Al at the Cu(111)/TiN(111) coincidence interface with Ti-terminated TiN, substituting on the most open Cu site, one solute atom per 0.66 nm², matched at 4:3 surface cells, rotated by 30°, TiN strained by -2.4% and -2.4%
functional: r2SCAN
remark: not checked against measurements; an idealized interface, with no sites tried inside the TiN
segregation energy relative to a substitutional site in bulk Cu (negative = favorable segregation): 0.00 eV

Ru at the coincidence interface of Cu(111) with Si-terminated 3C-SiC(111), substituting for Cu 1.2 Å from the interface plane, one solute atom per 0.72 nm², matched at 13:9 surface cells, rotated by 13.9°, SiC strained by -1.4% and -1.4%
functional: r2SCAN
remark: not checked against measurements; an idealized interface, with no sites tried inside the SiC
segregation energy relative to a substitutional site in bulk Cu (negative = favorable segregation): -0.22 eV